Simulation summary

formula	system	functional	remark	result
bare Ru(0001)	reaction HfCp(NMe2)3 → C11H22HfN3* + H* (by C-H scission; HfCp(NMe2)3 = (cyclopentadienyl)tris(dimethylamido)hafnium) at a full inhibitor layer of 1-hexyne (bound by BuCCH → C6H9* + ½ H2; 6.3 per nm²), 1.57 nm² cell, gas at 10 Pa	transition-state theory on rev-vdW-DF2//r2SCAN+rVV10	not checked against measurements; from a constrained structure, not a true saddle; with estimated vibrations	Arrhenius activation energy of the reaction from the adsorbed state at 250 °C 8.74 eV; log10 k_fwd (k_fwd in s⁻¹, adsorbed reactant) at 250 °C -75.8; log10 of the reactive sticking coefficient at 250 °C -90.9
amorphous HfO2 with 6.7 OH per nm²	reaction [C4H9S]* + Hf(MeCp)2Me(OMe) → Me* + [C4H9S]Hf(MeCp)2(OMe) (Hf(MeCp)2Me(OMe) = methoxo(methyl)bis(methylcyclopentadienyl)hafnium) at a full inhibitor layer of butanethiol (bound by BuSH + OH* → C4H9S* + H2O; 3.3 per nm²), 1.19 nm² cell, gas at 10 Pa	transition-state theory on r2SCAN+rVV10	not checked against measurements; one patch of a glass that a learned potential made; with estimated vibrations	Arrhenius activation energy of the reaction from the adsorbed state at 250 °C 1.67 eV; log10 of the prefactor of the reaction from the adsorbed state in s⁻¹ at 250 °C 10.5; log10 k_fwd (k_fwd in s⁻¹, adsorbed reactant) at 250 °C -5.7; base-10 logarithm of the reverse rate coefficient in s⁻¹ at 250 °C 9.0; log10 of the reactive sticking coefficient at 250 °C -15.4
a-SiO2 slab with 4.1 surface OH per nm²	reaction O-H* + HfCp(NMe2)3 → O-Hf(C5H5)(NMe2)2* + HNMe2 (HfCp(NMe2)3 = (cyclopentadienyl)tris(dimethylamido)hafnium) at a full inhibitor layer of 1,2,4-triazole (bound by triazole + OH* → C2H2N3* + H2O; 3.4 per nm²), less one molecule per cell,, 1.45 nm² periodic slab, gas held at 10 Pa	transition-state theory on rev-vdW-DF2//r2SCAN+rVV10	not checked against measurements; from a constrained structure, not a true saddle; one patch of a glass that a learned potential made; the slab has a lower form; with estimated vibrations	Arrhenius activation energy of the reaction from the adsorbed state at 250 °C 0.63 eV; log10 k_fwd (k_fwd in s⁻¹, adsorbed reactant) at 250 °C 4.2; base-10 logarithm of the reverse rate coefficient in s⁻¹ at 250 °C 2.1; log10 of the reactive sticking coefficient at 250 °C -7.8
amorphous Si3N4 with 4.3 NH2 and 4.3 NH per 100 Å² of surface	reaction N-H* + Ru(cymene)(chd) → N-Ru(cymene)(chd·H)* (Ru(cymene)(chd) = (1,3-cyclohexadiene)(p-cymene)ruthenium), 1.16 nm² periodic slab, gas held at 10 Pa	transition-state theory on HSE06-D3(BJ)//r2SCAN+rVV10	r2SCAN+rVV10 missed its lab check on sticking probabilities; a lower path may exist; crowded by its periodic images; its edge-sharing tetrahedra may be unusually reactive; one patch of a glass that a learned potential made; the slab has a lower form	Arrhenius activation energy of the reaction from the adsorbed state at 250 °C 1.70 eV; log10 k_fwd (k_fwd in s⁻¹, adsorbed reactant) at 250 °C -2.7; base-10 logarithm of the reverse rate coefficient in s⁻¹ at 250 °C 6.4; log10 of the one-way (forward) rate per site in s⁻¹ at 250 °C, with no reverse reaction -6.8
amorphous Al2O3 with 7.2 OH per nm²	reaction O-H* + AlMe2(OiPr) → O-AlMe2* + iPrOH (AlMe2(OiPr) = isopropoxodimethylaluminium) at a full inhibitor layer of (dimethylamino)trimethylsilane (bound by SiMe3(NMe2) + H* → SiC3H9* + C2H7N; 2.7 per nm²), 1.11 nm² cell, gas at 10 Pa	transition-state theory on ωB97M-V//r2SCAN+rVV10	not checked against measurements; from a constrained structure, not a true saddle; one patch of a glass that a learned potential made; the slab has a lower form; the top may be a constrained point on the way into the layer; with estimated vibrations	Arrhenius activation energy of the reaction from the adsorbed state at 250 °C 0.96 eV; log10 k_fwd (k_fwd in s⁻¹, adsorbed reactant) at 250 °C 3.8; base-10 logarithm of the reverse rate coefficient in s⁻¹ at 250 °C 1.5; log10 of the reactive sticking coefficient at 250 °C -6.0
clean tungsten (110) surface	reaction BuCCH → C6H9* + H* (by C-H scission; BuCCH = 1-hexyne), 1.13 nm² periodic slab, gas held at 10 Pa	transition-state theory on optB88-vdW//r2SCAN+rVV10	r2SCAN+rVV10 missed its lab check on sticking probabilities	Arrhenius activation energy of the reaction from the adsorbed state at 250 °C 1.04 eV; log10 k_fwd (k_fwd in s⁻¹, adsorbed reactant) at 250 °C 3.6; base-10 logarithm of the reverse rate coefficient in s⁻¹ at 250 °C 3.0; log10 of the reactive sticking coefficient at 250 °C 0.0
amorphous WO3, OH coverage 4.1 nm⁻² (native WOx model)	reaction MoO2(acac)2 → MoO2(acac)* + acac* (MoO2(acac)2 = bis(acetylacetonato)dioxomolybdenum), 1.46 nm² periodic slab, gas held at 10 Pa	transition-state theory on r2SCAN+rVV10	this method missed its lab check on sticking probabilities; from a constrained structure, not a true saddle; one patch of a glass that a learned potential made; with estimated vibrations	Arrhenius activation energy of the reaction from the adsorbed state at 250 °C 1.71 eV; log10 of the prefactor of the reaction from the adsorbed state in s⁻¹ at 250 °C 11.1; log10 k_fwd (k_fwd in s⁻¹, adsorbed reactant) at 250 °C -5.4; base-10 logarithm of the reverse rate coefficient in s⁻¹ at 250 °C -8.7; log10 of the reactive sticking coefficient at 250 °C -11.3
a-Ta2O5 slab with 4.7 surface OH per nm²	reaction O-H* + MoO2Cl2 → O-MoO2Cl* + HCl at a full inhibitor layer of (dimethylamino)trimethylsilane (bound by SiMe3(NMe2) + H* → SiC3H9* + C2H7N; 3.9 per nm²), less one molecule per cell,, 1.27 nm² periodic slab, gas held at 10 Pa	transition-state theory on rev-vdW-DF2//r2SCAN+rVV10	not checked against measurements; one patch of a glass that a learned potential made; the slab has a lower form; with estimated vibrations	Arrhenius activation energy of the reaction from the adsorbed state at 400 °C 0.86 eV; log10 k_fwd (k_fwd in s⁻¹, adsorbed reactant) at 400 °C 6.8; base-10 logarithm of the reverse rate coefficient in s⁻¹ at 400 °C 8.8; log10 of the reactive sticking coefficient at 400 °C -6.2
a-TiO2 slab with 4.1 surface OH per nm²	reaction O-H* + Hf(NMe2)4 → O-Hf(NMe2)3* + HNMe2 (Hf(NMe2)4 = tetrakis(dimethylamido)hafnium) at a full inhibitor layer of trimethoxy(propyl)silane (bound by Si(nPr)(OMe)3 + H* → SiC5H13O2* + CH4O; 2.0 per nm²), 1.46 nm² periodic slab, gas held at 10 Pa	transition-state theory on rev-vdW-DF2//r2SCAN+rVV10	not checked against measurements; from a constrained structure, not a true saddle; one patch of a glass that a learned potential made; other bonds change too; the top may be a constrained point on the way into the layer; with estimated vibrations	Arrhenius activation energy of the reaction from the adsorbed state at 250 °C 0.70 eV; log10 k_fwd (k_fwd in s⁻¹, adsorbed reactant) at 250 °C 2.5; base-10 logarithm of the reverse rate coefficient in s⁻¹ at 250 °C 1.3; log10 of the reactive sticking coefficient at 250 °C -9.9
AlN(0001) with 0.75 ML NH2 + 0.25 ML NH3 on the surface Al atoms	reaction Ru(dmbd)(CO)3 → Ru(dmbd)(CO)2* + CO (Ru(dmbd)(CO)3 = tricarbonyl(2,3-dimethylbutadiene)ruthenium), 1.00 nm² periodic slab, gas held at 10 Pa	transition-state theory on r2SCAN+rVV10	this method missed its lab check on sticking probabilities; a lower path may exist; the polar slab has an unscreened field; the saddle may be that of another motion	Arrhenius activation energy of the reaction from the adsorbed state at 250 °C 1.88 eV; log10 of the prefactor of the reaction from the adsorbed state in s⁻¹ at 250 °C 14.2; log10 k_fwd (k_fwd in s⁻¹, adsorbed reactant) at 250 °C -3.9; base-10 logarithm of the reverse rate coefficient in s⁻¹ at 250 °C 6.8; log10 of the reactive sticking coefficient at 250 °C -16.4
bare TiN(100)	reaction benzotriazole → C6H5N3* (with its ring open), 1.16 nm² cell, gas at 10 Pa	transition-state theory on optB88-vdW//r2SCAN+rVV10	r2SCAN+rVV10 missed its lab check on sticking probabilities	Arrhenius activation energy of the reaction from the adsorbed state at 250 °C 0.18 eV; log10 k_fwd (k_fwd in s⁻¹, adsorbed reactant) at 250 °C 11.4; base-10 logarithm of the reverse rate coefficient in s⁻¹ at 250 °C 6.4; log10 of the one-way (forward) rate per site in s⁻¹ at 250 °C, with no reverse reaction 4.3
hydroxylated m-ZrO2(-111) surface (4.5 bridging OH/nm²)	reaction O-H* + HfCl4 → O-HfCl3* + HCl at a full inhibitor layer of butanethiol (bound by BuSH + OH* → C4H9S* + H2O; 3.0 per nm²), less one molecule per cell,, 1.33 nm² periodic slab, gas held at 10 Pa	transition-state theory on ωB97M-V//r2SCAN+rVV10	not checked against measurements; from a constrained structure, not a true saddle; the products lie above the transition state; with estimated vibrations	Arrhenius activation energy of the reaction from the adsorbed state at 250 °C 0.94 eV; log10 k_fwd (k_fwd in s⁻¹, adsorbed reactant) at 250 °C 4.1; log10 of the reactive sticking coefficient at 250 °C 0.0
clean platinum (111) surface	reaction MoO2Cl2 → MoO2Cl* + Cl* at a full inhibitor layer of acetylacetone (enol) (bound by Hacac → C5H7O2* + ½ H2; 2.4 per nm²), 1.67 nm² periodic slab, gas held at 10 Pa	transition-state theory on r2SCAN+rVV10	not checked against measurements; a higher saddle may lie on the way; an unconfirmed saddle; the inhibitors move aside, over an unknown barrier; with estimated vibrations	Arrhenius activation energy of the reaction from the adsorbed state at 400 °C 0.26 eV; log10 of the prefactor of the reaction from the adsorbed state in s⁻¹ at 400 °C 13.2; log10 k_fwd (k_fwd in s⁻¹, adsorbed reactant) at 400 °C 11.3; base-10 logarithm of the reverse rate coefficient in s⁻¹ at 400 °C 9.4; log10 of the one-way (forward) rate per site in s⁻¹ at 400 °C, with no reverse reaction 3.2
clean molybdenum (110) surface	reaction MoCl5 → MoCl4* + Cl* at a full inhibitor layer of CF3COOH (bound by CF3COOH → C2OF3* + O* + ½ H2; 3.9 per nm²), 1.54 nm² periodic slab, gas held at 10 Pa	transition-state theory on optB88-vdW//r2SCAN+rVV10	not checked against measurements; from a constrained structure, not a true saddle; the inhibitors move aside, over an unknown barrier; with estimated vibrations	Arrhenius activation energy of the reaction from the adsorbed state at 400 °C 0.29 eV; log10 k_fwd (k_fwd in s⁻¹, adsorbed reactant) at 400 °C 9.8; log10 of the one-way (forward) rate per site in s⁻¹ at 400 °C, with no reverse reaction 2.1
silicon (100) surface, 2×1 dimer reconstruction, with one hydrogen atom on each dimer atom	reaction Si-H* + SnCl4 → Si-Cl* + SnHCl3, 1.18 nm² periodic slab, gas held at 10 Pa	transition-state theory on r2SCAN+rVV10	this method missed its lab check on sticking probabilities	Arrhenius activation energy of the reaction from the adsorbed state at 250 °C 0.98 eV; log10 of the prefactor of the reaction from the adsorbed state in s⁻¹ at 250 °C 12.3; log10 k_fwd (k_fwd in s⁻¹, adsorbed reactant) at 250 °C 2.9; base-10 logarithm of the reverse rate coefficient in s⁻¹ at 250 °C 1.6; log10 of the reactive sticking coefficient at 250 °C -10.5
bare Cu(111)	reaction [C2H3O2]* + HfCp2Cl2 → Cl* + [C2H3O2]Hf(C5H5)2Cl* (HfCp2Cl2 = dichlorobis(cyclopentadienyl)hafnium) at a full inhibitor layer of acetic acid (bound by AcOH → C2H3O2* + ½ H2; 6.7 per nm²), less one molecule per cell,, 1.48 nm² cell, gas at 10 Pa	transition-state theory on rev-vdW-DF2//r2SCAN+rVV10	not checked against measurements; with estimated vibrations	Arrhenius activation energy of the reaction from the adsorbed state at 250 °C 1.17 eV; log10 k_fwd (k_fwd in s⁻¹, adsorbed reactant) at 250 °C 1.3; base-10 logarithm of the reverse rate coefficient in s⁻¹ at 250 °C -3.5; log10 of the reactive sticking coefficient at 250 °C -13.0
Mo native oxide, modeled as a-MoO3 with 4.1 OH/nm²	reaction O-H* + Ru(EtCp)2 → O-Ru(EtCp)* + EtCpH (Ru(EtCp)2 = bis(ethylcyclopentadienyl)ruthenium), 1.46 nm² periodic slab, gas held at 10 Pa	transition-state theory on optB88-vdW//r2SCAN+rVV10	r2SCAN+rVV10 missed its lab check on sticking probabilities; an electron probably moves on adsorption; its electronic state is in doubt; one patch of a glass that a learned potential made; the adsorbed molecule is an ion	Arrhenius activation energy of the reaction from the adsorbed state at 250 °C 1.27 eV; log10 k_fwd (k_fwd in s⁻¹, adsorbed reactant) at 250 °C -0.5
Co native oxide surface model: wurtzite CoO(0001), 5.7 OH/nm², all bridging	reaction HfCl4 → HfCl3* + Cl*, 1.40 nm² periodic slab, gas held at 10 Pa	transition-state theory on HSE06-D3(BJ)//r2SCAN+rVV10	r2SCAN+rVV10 missed its lab check on sticking probabilities; includes a rearrangement of the surface	Arrhenius activation energy of the reaction from the adsorbed state at 250 °C 0.32 eV; log10 k_fwd (k_fwd in s⁻¹, adsorbed reactant) at 250 °C 9.2